| Crystal | Symmetry | Theory | Result |
|---|---|---|---|
| CeH2Cl6 | C2/c | r2SCAN+rVV10 | volume 24.2 Å³ per atom |
| monoclinic silver niobium oxide Ag2Nb4O11 | #9 | DFT (r2SCAN) | bulk over shear modulus 3.80; longitudinal sound speed 5.69 km/s; transverse sound speed 2.51 km/s; mean sound speed 2.83 km/s; Debye temperature 366 K; minimum lattice thermal conductivity 1.1 W/(m K) |
| orthorhombic intermetallic V2CrRh5 | #55 | DFT (r2SCAN) | electrons per atom (filled shells, V 3d) 3.8; band centre from the Fermi level (filled shells, V 3d) -2.44 eV; electrons per atom (filled shells, Cr 3d) 4.9; band centre from the Fermi level (filled shells, Cr 3d) -2.18 eV; electrons per atom (filled shells, Rh 4d) 8.2; band centre from the Fermi level (filled shells, Rh 4d) -3.24 eV |
| tetragonal plutonium germanide PuGe2 | #141 | DFT (r2SCAN) | plasma frequency 2.43 eV; rms Fermi velocity 2.84 ×10⁵ m/s; resistivity times mean free path 26.3 ×10⁻¹⁶ Ω m²; lowest plasma frequency 1.93 eV; highest plasma frequency 3.20 eV; resistivity times mean free path along best axis 16.3 ×10⁻¹⁶ Ω m² |
| monoclinic ordered Na0.5Li0.5TlF4 | #10 | DFT (r2SCAN) | electron density of states mass 0.50 m_e; effective density of conduction states at 300 K 8.9e+18 per cm³; distance to the next conduction band 1.98 eV; hole mass 3.5 m_e; hole density of states mass 6.6 m_e; effective density of valence states at 300 K 4.2e+20 per cm³ |
| monoclinic rubidium copper manganese chloride Rb2Cu2MnCl6 | #12 | r2SCAN+U+rVV10 | mean spins with what they induce (Mn) 5 μB |
| ZrZn8 | I4/mmm | DFT (r2SCAN) | volume 15.1 Å³ per atom |
| C14H17ClO3S | P21 | r2SCAN+rVV10 | electrons per atom (filled shells, C 2p) 2.8; band centre from the valence band top (filled shells, C 2p) -4.84 eV; electrons per atom (filled shells, H 1s) 0.7; band centre from the valence band top (filled shells, H 1s) -5.38 eV; electrons per atom (filled shells, O 2p) 4.6; band centre from the valence band top (filled shells, O 2p) -3.98 eV |